Calculated properties

MgCdTe₂ [No. 156], -1.5% (0001) biaxial strain | DFT-PBEsol | me* 0.11 m_e
MoTe₂, ultrathin sheet | DFT-PBE | harmonic mean of the directional hole effective masses 0.666 m_e
TaWIr₃Cu [No. 160] | MACE-MPA-0 (machine-learned potential) | average volume per atom 15 Å3/atom
SnO₂ [No. 227] | PBEsol+D3(BJ) | E_form -1.2 eV per atom; vs experiment: SnO2 (P42/mnm): formation enthalpy = -138.1 kcal/mol (291 K)
Ga₃BAs₃Sb [No. 8] | DFT-PBEsol | E_form 0.0 eV per atom
TiPtSi₂ [No. 123] | DFT-PBE | crystallographic density Dx 8.658 g cm⁻³ | average nearest-neighbor distance ⟨dNN⟩ 2.676 Å | a-axis length 4.046 Å | lattice parameter c 3.504 Å | ⟨dNN⟩ (Pt site, 12-fold coordination) 2.738 Å
GeSb₂Te₄ [No. 119], 1 GPa | MACE-MPA-0 (machine-learned potential) | average volume per atom 31 Å3/atom
TaNbN2 [P3m1] | DFT-PBEsol | a-axis length 3.136 Å | lattice parameter c 6.010 Å | crystallographic density Dx 9.791 g cm⁻³ | average nearest-neighbor distance ⟨dNN⟩ 1.968 Å